Computed values

When the reaction O-H* + (O)2SiH(NMe2)* → (O)3SiH* + HNMe2 (later ligand exchange; following O-H* + SiH(NMe2)3 → O-SiH(NMe2)2* + HNMe2 and then O-H* + O-SiH(NMe2)2* → (O)2SiH(NMe2)* + HNMe2; the grafted Si is bonded to two O of the surface) on hydroxylated α-Al2O3(0001) slab carrying 15.3 bridging OH groups per square nanometre (A_cell = 1.37 nm²) is calculated with transition-state theory on rev-vdW-DF2//r2SCAN+rVV10 (remark: r2SCAN+rVV10 missed its lab check on barriers; a higher saddle may lie on the way), the common logarithm of the barrier-crossing rate coefficient in s⁻¹ at 100 °C is 2.7, the common logarithm of the barrier-crossing rate coefficient in s⁻¹ at 200 °C is 4.7, the common logarithm of the barrier-crossing rate coefficient in s⁻¹ at 300 °C is 6.1 and the common logarithm of the barrier-crossing rate coefficient in s⁻¹ at 400 °C is 7.0. We ran HSE06-D3(BJ) on r2SCAN+rVV10 geometries on single C atom on free-standing 1L h-BN with a one-ring hexavacancy (at the landing position) and found that its total magnetic moment μ_tot (spin contribution) is 2 μB and its calculated gap between the highest occupied and lowest unoccupied states at Γ for a sheet supercell of 66 atoms is 2.34 eV. When a C atom (bonded to 3 H and C; one of 2 alike) of intact adsorbed HNEt2 on Ru(0001), with a quarter layer of O in hcp hollows (2×2) (coverage 0.99 per nm²) is calculated with r2SCAN ΔSCF on r2SCAN+rVV10 geometries (remark: its lab check passed, but had no case like this; the hole is probably overscreened in this small cell), the C 1s binding energy (referenced to the Fermi level, calibrated to one measured line) is 284.62 eV. When an ordered monolayer of the thiol C11H24OS (R-SH → RS* + ½ H2, R = 11-hydroxyundecyl) on pristine Rh(111) is calculated with optB88-vdW on rev-vdW-DF2 geometries (remark: this kind of calculation missed its lab check), the energetically most favorable coverage on a per-molecule basis (out of 4.02, 4.6 and 5.36) is 4.02 molecules/nm². When an In atom (bonded to 6 O; 3.61 Å from the defect) at an O vacancy with two H 4.1 and 4.2 Å away (charge 0; as two H on metals; the missing O was bonded to 4 In; the metals nearest to the vacant site are In at 2.3 Å, In at 2.6 Å, In at 2.6 Å, In at 2.8 Å and Zn at 3.0 Å) in amorphous indium-zinc oxide (1:2 In:Zn) is calculated with DFT (r2SCAN) (remark: not checked against measurements; a learned potential made the glass; with the core hole its sign may differ), the initial-state ΔBE(In 1s) vs. the In mean in the defect-free film is -0.39 eV and the initial-state ΔBE(In 1s) vs. the same atom without the defect is -0.27 eV. When a Si atom (in Cl3Si; bonded to 3 Cl, and to O of the surface) of reacted SiCl4 (split into Cl3Si (on Hf and O) and Cl (on Hf)) on monoclinic HfO2 with a fluorinated (001) face carrying bridging fluorine at an areal density of 7.6 nm⁻² (coverage = 0.95/nm2) is calculated with r2SCAN ΔSCF on r2SCAN+rVV10 geometries (remark: its lab check passed, but had no case like this; one of several forms of this termination; the surface is metastable, as it has a lower form; other products may be lower), the Si 2p3/2 core ionization energy (relative to the vacuum level of the surface with no adsorbate, calibrated using one experimental peak) is 109.16 eV. When S in-diffusion at Si-terminated TaSi2(10-12) (S areal density 1.0 nm⁻², from the energetically preferred site in the top 2.15 Å to that 2.15–4.3 Å below the surface) is calculated with rev-vdW-DF2 (remark: not checked against measurements; a host atom moved far off its site; metastable, as a structure with a displaced host atom lies over 1 eV lower; the saddle leads to a state with a displaced host atom; not the effective barrier, as the route passes a lower minimum that would trap the atom), the energy of the saddle point relative to the starting site, without zero-point energy is 1.15 eV. When an O atom (of a hydroxyl; neighbours In at 2.10 Å (which has 6 O), In at 2.11 Å (5 O), In at 2.25 Å (6 O); H at 0.991 Å; 0.99 Å from the defect) at interstitial H (charge +1; as a hydroxyl; nearest metals In at 2.3 Å, In at 2.6 Å, In at 2.7 Å, In at 2.9 Å and In at 3.3 Å) in amorphous In-Ga-Zn oxide (In:Ga:Zn = 3:1:1) (1 eV broadening, energy scale calibrated to ZnO's measured peak) is calculated with r2SCAN with half a core hole (remark: such values missed their lab check; a learned potential made the glass; includes a lasting rearrangement of the glass), the oxygen K-edge XAS onset (0.25 Mb cross-section threshold) is 533.57 eV, the center of gravity of the O K-edge absorption from 528 to 548 eV is 540.51 eV, the E_peak (O K-edge XAS, peak 1 of 3) is 536.0 eV, the hν at the 2nd of 3 O K-edge absorption maxima is 541.4 eV and the energy of the 3rd of 3 peaks in the O K-edge XAS spectrum is 543.8 eV. We ran DFT (r2SCAN) on an O atom (bonded to 1 In and 2 Ga; 2.33 Å from the defect) at an O vacancy holding two H (charge +2; as one H on metal and a hydroxyl; the missing O was bonded to 2 In and 1 Ga; nearest metals Ga at 1.9 Å, In at 2.7 Å, Ga at 3.0 Å, Ga at 3.2 Å and In at 3.4 Å) in amorphous indium-gallium oxide (1:2 In:Ga) (remark: not checked against measurements; a learned potential made the glass; without the cell's charged background, about 0.2 eV higher per unit of positive charge; with the core hole its sign may differ) and found that its initial-state ΔBE(O 1s) vs. the O mean in the defect-free film is 0.19 eV and its initial-state ΔBE(O 1s) vs. the same atom without the defect is 0.42 eV. We ran RPBE//r2SCAN+rVV10 on the reaction CBr4(g) → CBr3* + Br* (dissociative adsorption; CBr3 goes to the Sb atom and Br to the Ga atom) at two bonded surface atoms (bare Ga and bare Sb) on GaSb(110) surface without adsorbates (in-plane supercell area 1.58 nm²) (remark: not checked against measurements) and found that its adsorption energy before reaction, E(adsorbed) − E(separated) is 0.18 eV and its ΔE_rxn from the separated reactants to the product is -1.02 eV. We ran r2SCAN ΔSCF on the B(Si)–As(Si) center in 4H-silicon carbide (4H polytype, charge 0, on the Si site with 4 C at 1.88 to 1.89 Å and the Si site with 4 C at 1.89 to 1.90 Å, atom: B with 4 C at 1.76 to 1.77 Å, part of the defect) (remark: such values missed their lab check, which had only other elements) and found that its B 1s XPS chemical shift vs. B on the Si site (q = -1) is 0.46 eV, its initial-state contribution to the B 1s core-level shift relative to substitutional B on the Si site in charge state -1 is 0.45 eV and its final-state contribution to the B 1s core-level shift relative to B on the Si site in charge state -1 is 0.01 eV. We ran TASK on N vacancy close to the Si(001)/Si2N2O interface (d = 2.4 Å from interface 1 into a-Si2N2O, local coordination 3 × Si) (remark: one site in one model; shallow levels aren't counted; the defect moves or rebonds away from this site) and found that its q(E_F = E_VBM), Si is 1 e and its defect charge state with the Fermi level at the Si conduction band edge is -1 e. We ran r2SCAN ΔSCF on a hydroxyl's O at interstitial H (charge +1) in amorphous indium-zinc oxide (1:5 In:Zn) (remark: a learned potential made the glass; without the cell's charged background, about 0.2 eV higher per unit of positive charge; some sites include a lasting rearrangement of the glass) and found that its mean shift in O 1s core-electron binding energy (ΔCEBE) across 27 sites, measured from the oxygen average in the defect-free film is 1.48 eV, its O 1s chemical shift with respect to the average O 1s binding energy in the defect-free film, lowest of 27 sites is 0.77 eV, its O 1s binding energy minus its mean over O atoms in the defect-free film, highest of 27 sites is 2.48 eV, its O 1s core-level binding energy shift relative to the O average in the defect-free film, averaged over the 6 sites bonded to 1 In and 2 Zn is 1.52 eV and its O 1s core-level shift (CLS) averaged over the 19 sites with 3 Zn as bonded neighbours and referenced to the mean O binding energy in the defect-free film is 1.53 eV. When the P(Si)–B(Ge) center in zinc-blende SiGe (an ordered alloy, charge 0, C3v symmetry, local vibrational mode: the 5th highest of 5, in a phonon gap) is calculated with DFT (r2SCAN), the fractional contribution of the defect's phosphorus atom to the kinetic energy of the mode is 0.38, the fractional contribution of the defect's boron atom to the kinetic energy of the mode is 0.11, the fraction of the mode's kinetic energy on a Ge atom 2.45 Å from the defect's P atom (largest fraction among 3 such atoms) is 0.05, the 2nd largest fractional contribution to the mode kinetic energy among the 3 Ge neighbours 2.45 Å away from the P of the defect is 0.05, the 3rd highest kinetic energy distribution (KED) fraction among the 3 germanium atoms 2.45 Å from the defect's phosphorus is 0.05 and the fraction of the mode's kinetic energy on a Si atom 2.12 Å from the defect's B atom (largest fraction among 3 such atoms) is 0.04. When N on O's site with added H near the interface of amorphous HfO2 on amorphous InGa3Zn2O8 (2.3 Å into the amorphous InGa3Zn2O8 from interface 1) is calculated with hybrid DFT (HSE06) (remark: one site in one model; shallow levels aren't counted; the passivant doesn't stay bonded at the defect; includes a wider rearrangement of the stack; a more oxidized form may be more stable; its depth differs with its charge), the preferred charge state for a Fermi level at the valence band top of amorphous InGa3Zn2O8 is 6 e and the equilibrium defect charge in the n-type limit, E_F = E_C of amorphous InGa3Zn2O8 is 0.00 e. We ran DFT (r2SCAN) on the V_O + 2H defect close to the orthorhombic Hf0.5Zr0.5O2(100)/amorphous SiO2 interface (in the amorphous SiO2, 1.9 Å away from interface 1) (remark: one site in one model; not checked against measurements) and found that its binding energy (positive if bound) relative to 2 separate atoms of interstitial H 2.8 Å into the amorphous SiO2 (Fermi level at the CBM of orthorhombic Hf0.5Zr0.5O2) is 0.14 eV.